Q: What does HSE06 ΔSCF on r2SCAN+rVV10 geometries give for a C atom (bonded to 3 H and O) of intact adsorbed MeOH on clean InP(110) surface (adsorbed at a surface density of 0.68 × 10¹⁴ per cm²) (remark: its lab check passed, but had no case like this)?
A: The C 1s XPS binding energy referred to the vacuum level of the surface before adsorption and calibrated to a single measured peak is 291.70 eV.

Task: estimate the a collision-limit estimate on ωB97M(2)//PBE0-D3(BJ) result for the gas-phase reaction Lu(NH2)3 → Lu(NH2)2 + NH2 (remark: not checked against measurements).
Answer: log10 of the upper-bound first-order rate constant (s⁻¹) in the high-pressure limit at 200 °C -24.8, log10 of the upper-bound first-order rate constant (s⁻¹) in the high-pressure limit at 300 °C -17.3 and log10 of the upper-bound first-order rate constant (s⁻¹) in the high-pressure limit at 400 °C -12.0

Task: estimate the PBE0-D3(BJ)//ωB97X-D3(BJ) result for the gas-phase ligand exchange Cu(iPr-amd) + AlCl3 → CuCl + Al(iPr-amd)Cl2 (iPr-amd: N,N'-diisopropylacetamidinate) (remark: not checked against measurements).
Answer: 298 K enthalpy of the transition structure for elementary step 2 of 2 on the singlet PES relative to infinitely separated reactants -237.8 kJ/mol

Task: estimate the harmonic transition-state theory on RPBE//rev-vdW-DF2 result for the reaction AlH2(Me-amd)* → AlH(Me-amd)* + H* on Al/Rh-terminated RhAl(110) (Me-amd: N,N'-dimethylacetamidinate).
Answer: log10 of the reverse rate constant in s⁻¹ at 300 °C, per site at unit coverages 12.6 and log10 of the reactive uptake coefficient per gas-surface collision at T = 300 °C 0.0